Computed values

ordered InAs0.75P0.25 in P-43m
functional: PBE
volume: 29 Å³/atom

B2 CoFe in Pm-3m, (110) surface plane, film thickness 11.9 Å
functional: WC
total magnetic moment per atom: 2.2 μB/atom

tin(IV) oxide in P3_221, (0001) surface plane, film thickness 14.6 Å
functional: PBE
electron affinity (EA): 5.5 eV
experimental value: SnO2 (P42/mnm): electron affinity 4.8 eV

CuZnO2, (110) film, about 8 Å thick ({110} on the underlying tetragonal axes), with Pb for the outermost Cu
functional: LDA
total magnetic moment per atom: 0.1 μB/atom

3R-niobium(IV) sulfide, 2D form, 1 ML
functional: r2SCAN+rVV10
cleavage energy: 0.4 J m-2

Zr10AlGaSn6 in P-31m
functional: LDA
volume: 20 Å³/atom

ordered PdGe0.25Si0.75 in Pm
functional: RPBE
electronic DOS in a window of about ±0.4 eV centered on the Fermi energy: 0.263 states/eV per atom

orthorhombic zinc germanium dinitride in Pna2_1, (100) surface plane, film thickness 8.2 Å
functional: PBEsol
ionization potential: 5.6 eV

LuYO3 in P3m1, barium on the lutetium site, +1% biaxial strain in the (0001) plane, 1/6 doping
functional: PBE
remark: doubtful: it includes the strain energy of another functional's geometry
energy of substitution: 5.7 eV

aluminium arsenide, zinc on the aluminum site, 1-in-16 replacement
functional: revPBE
remark: doubtful: it includes the strain energy of another functional's geometry
energy of substitution: 1.2 eV

TaNbC2 in P-6m2, neutral Ta vacancy, 36-atom cell, from the pure elements
functional: PBE
defect formation enthalpy ΔHf: 4.1 eV

InGaAlAs3 in Imm2, (010) surface plane, film thickness 8.3 Å
functional: PBE0@PBE
ionization potential: 5.8 eV

Sc2Nb2Al3GaSb4 in Cm
functional: PBEsol
volume: 19 Å³/atom

Ta2NbGe6 in C222, (001) surface, 6.8 Å film
functional: PBE
mean distance to the closest neighbouring atom: 2.662 Å
slab thickness between the outermost nuclei: 4.883 Å
shortest interatomic contact: 2.591 Å

A15 Ti3Pt, hafnium on the titanium site, 1-in-24 replacement
functional: PBEsol
a-axis lattice constant: 4.996 Å
mean distance between the dopant and its 14 nearest neighbours: 2.935 Å
lattice volume change on a per-atom basis: 1.020 %

Mg2CdZnS4 in Pm
functional: r2SCAN
remark: doubtful: it includes the strain energy of another functional's geometry
formation energy per atom: -1.3 eV/atom

RuFeBr6 in R3, 2D form, 1 ML
functional: LDA
total magnetic moment per atom: 0.6 μB/atom

defect chalcopyrite cadmium selenogallate, neutral vacant gallium site (site 1 of 2), 35-atom host supercell, chemical potentials taken from the elemental phases
functional: PBEsol+D3
remark: doubtful: it includes the strain energy of another functional's geometry
defect formation enthalpy ΔHf: 3.7 eV

Sc7AlN8 in Cmmm, neutral Al-on-Sc antisite (site 3 of 3), 32-atom cell
functional: HSE06
theoretical widest DOS gap near the Fermi level EF: 1.072 eV
theoretical energy gap between occupied and unoccupied states: 1.072 eV

PtSi2C2Sn in Imm2, (010) surface plane, film thickness 4.8 Å
functional: PBE
surface formation energy: 1.6 J m-2

hexagonal close-packed rhenium, neutral oxygen in an interstitial position, 36-atom host supercell, chemical potentials taken from the elemental phases
functional: MACE-MPA-0 (machine-learned potential)
defect formation enthalpy ΔHf: 1.6 eV

TiMoN2 in P-3m1
functional: PBEsol
lowest ω_opt(Γ) (< 0 if imaginary): 233.8 1/cm

ordered Sc0.5In0.5N in C2/m
functional: PBE
theoretical minimum direct band gap: 1.488 eV

low cristobalite (silicon(IV) oxide), (001) surface plane, film thickness 10.6 Å
functional: HSE06@PBE
ionization potential: 9.5 eV
experimental value: SiO2 (amorphous): ionisation energy 9.4 eV

manganese monotelluride in P6_3/mmc, (11-20) surface plane, film thickness 8.3 Å
functional: PBEsol
remark: not the ground state
mean distance to the closest neighbouring atom: 2.704 Å
slab thickness between the outermost nuclei: 6.636 Å
shortest interatomic contact: 2.675 Å

BaSrAl4Ga4 in C2/m
functional: r2SCAN
electronic DOS in a window of about ±0.4 eV centered on the Fermi energy: 0.273 states/eV per atom

NbWMo2 in Cmm2
functional: PBE
electronic DOS in a window of about ±0.2 eV centered on the Fermi energy: 0.484 states/eV per atom
Fermi velocity averaged over the Fermi surface: 6.854 10⁵ m/s
polycrystalline shear modulus in the Voigt-Reuss-Hill approximation: 109.6 GPa
modulus of elasticity (Hill average): 286.4 GPa
Hill-averaged Poisson ratio: 0.306
aggregate compressional wave velocity VP: 5.750 km/s

Hf2NbCN2 in P3m1, neutral vacant niobium site, 24 atoms per supercell
functional: PBEsol
electronic DOS in a window of about ±0.4 eV centered on the Fermi energy: 0.229 states/eV per atom

LiBi2 in Cmcm
functional: MACE-MPA-0 (machine-learned potential)
formation energy per atom: -0.2 eV/atom

MgAl2 in Cmcm, nickel on the aluminum site (next to 6 Al and 6 Mg), 1-in-24 replacement
functional: PBE
energy of substitution: -0.7 eV

wurtzite carborundum, neutral antisite silicon on the carbon sublattice, supercell of 48 atoms, under silicon-rich conditions
functional: MACE-MPA-0 (machine-learned potential)
defect formation enthalpy ΔHf: 3.6 eV

MgZn2Cd2O5 in Cm
functional: optB88-vdW
remark: doubtful: it includes the strain energy of another functional's geometry
formation energy per atom: -1.7 eV/atom